Calculated properties

compound & symmetry & case & method & remark & result \\
\hline
BSF & Amm2 & Br_S, 1 in 8 & LDA & doubtful & net spin moment of the cell 0.000 μB; largest spin moment on one atom 0.000 μB \\
Al2Ni2Co & - & (10-11)-cut slab, about 9 Å thick (on the ordered crystal's own axes), with Cu for the outermost Al & r2SCAN & - & density of states within about 0.2 eV of the Fermi level 0.721 states/eV per atom; spin polarisation near the Fermi level -43.19 %; largest spin moment on one atom 1.732 μB \\
TlGe3SbTe5 & Cm & Sb_Te[0] (site 1 of 5), 30-atom cell, from the pure elements & LDA & doubtful: it includes the strain energy of another functional's geometry & formation energy 0.85 eV \\
VTaCs2Cl12 & P2/m & - & HSE06 & - & energy of mixing from CsVCl6 and CsTaCl6 in the C2/m structure 0.744 meV/atom \\